Calculated properties

Ag substituting for Rh at the Σ5 (310)[001] symmetric tilt grain boundary in RhAl with the CsCl structure (solute swapped for a Rh atom 1.3 Å from the plane of the boundary, one per 0.84 nm² of boundary area) was studied in r²SCAN (remark: not checked against measurements), where its energy of the segregated solute minus that of the solute on a substitutional site in bulk RhAl equals -1.45 eV.
Within HSE06, a Ga dangling bond (backed by three N) with added OH near the interface of Si3N4 on the polar faces of GaN (0.6 Å into the GaN from interface 1, the Ga face, (0001), of GaN against Si3N4) (remark: one site in one model; the site was built around H, so may be tight; a lower structure may be missing; the passivant also bonds to other atoms; its depth differs with its charge; not checked against measurements) is found to have a dissociation energy into the defect plus a free OH radical (positive if bound), charge 0 conserved of 5.35 eV, an OH removal energy to a free OH radical with E<sub>F</sub> at the GaN valence-band maximum of 2.70 eV and an OH-radical binding energy, positive if bound, Fermi level at the gap center of GaN of 4.30 eV.
The Sc–Sc complex (Sc<sub>Mg</sub>–Sc<sub>Mg</sub>) in periclase (MgO) (charge 0, spin 1, about D2h symmetry, nucleus: O with 4 Mg at 2.00 to 2.15 Å and 2 Sc at 2.17 Å, 2.17 Å from the atom with the most spin, mean of 2 alike) was studied in PBEsol on HSE06 geometries, where its ¹⁷O hyperfine coupling (A<sub>xx</sub> + A<sub>yy</sub> + A<sub>zz</sub>)/3 equals 1.83 MHz, its anisotropic ¹⁷O hyperfine coupling constant b (A∥ = a + 2b) equals 1.67 MHz, its ¹⁷O C<sub>Q</sub> equals 0.77 MHz and its ∫(ρ↑ − ρ↓) dV over the atom's Voronoi cell equals 0.074 electrons.
OC(O)CC(O)O* → CC(O)O* + CO<sub>2</sub>* on Pt(111) was studied in optB88-vdW//rev-vdW-DF2 (remark: not checked against measurements), where its reaction energy at infinite separation of the adsorbed species equals -0.88 eV.
the TiF<sub>3</sub>-NH<sub>2</sub> + H2O reaction (aq, Ti–N cleavage, cluster model of oxidized Ti nitride surface) (neat H₂O, hydrolytic route, 3 added explicit H₂O) was studied in LC-ωPBE-D3(BJ)/SMD//B3LYP-D4 (remark: this method missed its lab check; includes the metal's uptake of water; the metal may hold too few waters), where its G(reactant complex) − G(separated reactants) at 25 °C equals -102.7 kJ/mol, its ΔG<sub>TS</sub> relative to the free reactants for Ti–N bond scission at 25 °C equals -52.9 kJ/mol and its Gibbs energy ΔG of the post-reactive complex relative to the reactants at infinite separation (25 °C) equals -107.2 kJ/mol.
A Tc-for-Si substitution in β-N<sub>4</sub>Si<sub>3</sub> (charge 0, spin 1/2, about Cs symmetry, nucleus: Si with 4 N at 1.70 to 1.74 Å, 3.01 Å from the atom with the most spin, mean of 2 alike) was studied in HSE06, where its ∫(ρ↑ − ρ↓) dV over the atom's Voronoi cell equals 0.005 electrons and its N<sub>d</sub>↑ − N<sub>d</sub>↓ in the atom's PAW sphere equals 0.002 electrons.
the reaction Al(iPr-amd)Cl* → Al(iPr-amd)* + Cl* on Al-terminated NiAl(100) (iPr-amd: N,N'-diisopropylacetamidinate) was studied in r2SCAN+rVV10//rev-vdW-DF2 (remark: this method puts whole depositions too far uphill), where its reaction energy at infinite separation of the adsorbed species equals 0.07 eV.
Within rev-vdW-DF2 on r2SCAN+rVV10 geometries, single cadmium adatom on suspended monolayer GaSe without defects (remark: not checked against measurements) is found to have an energy barrier for passing through the monolayer from the landing site of 2.30 eV.
The etch step (*C)3CH + NF2(g) → (*C)3C• + NHF2(g) (NF2• taking H) on 1 ML H on diamond(111), i.e. one H atom per top-layer C atom (supercell cross-section 0.88 nm²) was studied in HSE06-D3(BJ)//r2SCAN+rVV10 with a CCSD(T) cluster correction (remark: not checked against measurements), where its ΔE<sub>rxn</sub> with reactants and products at infinite separation equals 1.17 eV, its energy of the adsorbed products relative to the separated reactants equals 0.83 eV and its desorption energy E<sub>des</sub> of the volatile product equals 0.33 eV.
2H-MoSe2 (P63/mmc) with Zr on 4.17% of the Mo sites (6.7×10²⁰ cm⁻³) (bulk layered crystal, periodic array of neutral dopants, at the undoped r2SCAN+rVV10 lattice, no spin-orbit coupling) was studied in LAK on r2SCAN+rVV10 geometries (remark: not checked against measurements), where its Fermi level position below the VBM in a rigid-band model of the undoped host with the same number of holes equals 0.402 eV and its rigid-band DOS at E<sub>F</sub> of the host at the same p-type carrier concentration equals 8.9e+21 per eV per cm³.
gaseous Te(NHMe)(NEtMe) (name: (ethylmethylamido)(methylamido)tellurium) was studied in binary-encounter-Bethe (BEB) theory on Hartree-Fock orbitals with an ωB97M-V threshold (remark: not checked against measurements), where its total ionization cross section at an incident electron energy of 8 eV equals 0.0241 Å², its total ionization cross section at an incident electron energy of 10 eV equals 0.811 Å², its total ionization cross section at an incident electron energy of 12 eV equals 1.88 Å², its total ionization cross section at an incident electron energy of 15 eV equals 3.84 Å², its total ionization cross section at an incident electron energy of 20 eV equals 8.09 Å² and its total ionization cross section at an incident electron energy of 30 eV equals 14.3 Å².
An O atom (bonded to 1 Ga and 2 Zn; to 1 Ga and 3 Zn without the defect; 3.79 Å from the defect) at interstitial H (charge -1; as a hydroxyl; nearest metals Ga at 2.5 Å, Zn at 2.6 Å, Zn at 2.6 Å, Zn at 2.9 Å and Ga at 2.9 Å) in amorphous mixed oxide of indium, gallium and zinc in the atomic proportions 1:1:4 was studied in r²SCAN (remark: not checked against measurements; a learned potential made the glass; it may ionize in a larger cell; metals trap two of the electrons, and in HSE06 such forms are almost never as stable as charge +1; without the cell's charged background, about 0.2 eV higher per unit of positive charge; with the core hole its sign may differ), where its O 1s binding energy shift in the initial-state approximation, relative to the O mean in the pristine film equals -0.20 eV and its defect-induced initial-state shift in the O 1s binding energy of the same atom equals -0.12 eV.
4H-SiC (P63mc) with Cd on 6.25% of the Si sites (3.0×10²¹ cm⁻³) (periodic array of neutral dopants, site beside 4 C (hexagonal), at the undoped r2SCAN lattice, site symmetry 3m) was studied in r²SCAN (remark: not checked against measurements; another form is close in energy, and other methods may prefer it), where its avg. NN bond length at the Cd atom equals 2.136 angstrom, its shortest nearest-neighbour bond length at the cadmium atom equals 2.103 angstrom, its maximum nearest-neighbor (NN) distance d<sub>max</sub> of Cd equals 2.147 angstrom, its displacement of the Cd atom from its ideal lattice site equals 0.04 angstrom, its total spin moment per impurity equals 0.32 μ_B and its average first-shell distance around the replaced atom in the undoped lattice equals 1.888 angstrom.
the formation of 2 bromine adatoms from adsorbed Br<sub>2</sub> on silicon-terminated tetragonal WSi<sub>2</sub>(112) was studied in optB88-vdW//rev-vdW-DF2 (remark: the same calculation in rev-vdW-DF2 missed its lab check; no saddle, as the path falls straight to the products; a reactant or product has no intact minimum), where its peak energy of the proposed reaction pathway with respect to the gaseous reactant equals -1.40 eV.
the first-order saddle point on the gas-phase protolysis pathway from GaHF<sub>2</sub> + H<sub>2</sub> to GaH<sub>2</sub>F + HF (on the singlet potential energy surface) was studied in ωB97X-D3(BJ), where its d(Ga–F) of the breaking bond equals 1.98 angstrom, its MBO of the breaking Ga–F bond equals 0.50, its r_H–H (bond being broken) equals 1.05 angstrom, its Mayer bond index of the cleaving H–H bond equals 0.41, its bond-forming Ga···H distance equals 1.76 angstrom and its Mayer bond order between the bond-forming Ga and H atoms equals 0.52.
The Al–F complex (Al<sub>Ti</sub>–F<sub>O</sub>) in rutile O<sub>2</sub>Ti in P4<sub>2</sub>/mnm (charge -1, spin 1/2, about C1 symmetry, nucleus: Ti with 6 O at 1.92 to 2.00 Å, 3.57 Å from the atom with the most spin, mean of 2 alike) was studied in DD-PBE0 on HSE06 geometries, where its ∫(ρ↑ − ρ↓) dV over the atom's Voronoi cell equals 0.022 electrons.
the Si-Si bond of SiF<sub>2</sub>-Si on an edge of an H-terminated ten-atom silicon cluster (a (100) surface model), oxidized by peroxyacetic acid in the presence of HF in water (1 mol dm⁻³ preassociated etchant, 3 further water molecules treated explicitly, oxidation in more than one elementary step) was studied in ωB97M-V/SMD//B3LYP-D4 (remark: this method missed its lab check), where its electronic energy ΔE of the prereaction complex referenced to the free reactants equals -42.1 kJ/mol, its ΔE<sub>elec</sub> of TS1 (Si–O formation, H transfer) vs. separated reactants equals -22.2 kJ/mol, its adduct-intermediate electronic energy measured from the reactants at infinite separation equals -28.3 kJ/mol, its electronic energy of the second transition state relative to the separated reactants (Si-O forms, Si-Si breaks, O-O breaks and 2 H transfers) equals -2.9 kJ/mol and its ΔE<sub>elec</sub> of the product complex vs. separated reactants equals -592.5 kJ/mol.
Within PBE0-D3(BJ)/SMD//B3LYP-D4, the aqueous oxidation of the Si-P bond of Si(OH)3-PH2 (a cluster model of phosphorus-doped silicon) by H2O2 (+3 explicit H₂O, c(etchant) = 1 mol/L, stepwise oxidation, alternative to the most favorable path found) (remark: this method missed its lab check) is found to have an activation free energy at 25 °C (largest rise from the reactants or any earlier minimum) of 91.3 kJ/mol.
Within r2SCAN ΔSCF on r2SCAN+rVV10 geometries, a surface Ta atom (bonded to 5 N, and to N of the adsorbate; 0.3 Å below the adsorbate-free surface's top heavy atom; Ta-N 2.08 to 2.45 Å, Ta-adsorbate N 1.93 Å) beside reacted W(NtBu)2(NMe2)2 (split into C10H24N3W (on N and Ta) and C2H6N (on Ta)) on distorted, bare (100) slab of cubic TaN (surface coverage 0.65 nm⁻²) (remark: its lab check passed, but had no case like this; the thin slab distorts; the surface is metastable, as it has a lower form; the slab is probably too thin, so it may be 0.4 eV off; its calibration, in a metal, may not carry over; other products may be lower) is found to have a Ta 4f7/2 core-level binding energy (CLBE, Fermi-level reference, aligned to one measured peak) of 24.66 eV.
The band of the Ga-O stretch of OH bonded to Ga (mixed with the bend of OH bonded to two Zn; the lower in wavenumber of 2 such; 2 modes per cell) at the reacting site before the step O-H* + AlMe3 → O-AlMe2* + CH4 on amorphous InGaZnO<sub>4</sub> with 6.9 OH/nm² (supercell cross-section 1.2 nm²) was studied in rev-vdW-DF2 (remark: such values missed their lab check in r2SCAN+rVV10; one small patch, and a learned potential made the glass), where its intensity-weighted ⟨ν̃_harm⟩ equals 632 cm-1.
The Hf–H complex (Hf<sub>Al</sub>–H<sub>i</sub>) in θ-Al<sub>2</sub>O<sub>3</sub> (q = 0, point group Cs) was studied in PBEsol at r2SCAN's lattice, where its mean bond length d_H–Al from the defect H to its 2 nearest Al atoms (100-atom host supercell, 1×1×1 k-mesh) equals 1.789 angstrom.
Within LAK on r2SCAN geometries, a Ga atom (with a share of the trapped electrons; neighbours O at 1.90, 1.91 and 1.95 Å; nearest metal In at 2.69 Å; 1.46 Å from the defect) at an O vacancy holding one H (charge -1; as H on metal; the missing O was bonded to 1 In and 2 Ga; nearest metals Ga at 1.5 Å, In at 1.6 Å, Ga at 2.3 Å, Ga at 3.3 Å and In at 3.4 Å) in amorphous In-Ga-O with In:Ga = 1:2 (remark: such values missed their lab check; a learned potential made the glass; metals trap two of the electrons, and in HSE06 such forms are almost never as stable as charge +1) is found to have a nuclear quadrupole coupling constant C_Q of ⁷¹Ga of -20.4 MHz and a quadrupole asymmetry parameter η of 0.72.
hydrogen interstitial (H_i) in amorphous Sn-Zn oxide with Sn:Zn = 1:1 (averaged over samples, E<sub>F</sub> at the CBM, relative to ½H<sub>2</sub>) was studied in HISS (remark: a learned potential made the glass; the activation energy is too high, to judge by measurements on In-Ga-Zn oxides), where its E<sub>form</sub>,min + E<sub>mig</sub> (long-range), charge +1 equals 0.44 eV.
Within PBEsol ΔSCF on r2SCAN geometries, the Si–vacancy complex (Si<sub>B</sub>–V<sub>B</sub>) in h-BN in P6<sub>3</sub>/mmc (at the measured lattice, charge -2, atom: B with 4 N at 1.54 to 1.63 Å, 2.9 Å from the defect) (remark: such values missed their lab check, which had only other elements) is found to have a B 1s core-level binding energy shift from the defect-free crystal of -1.47 eV.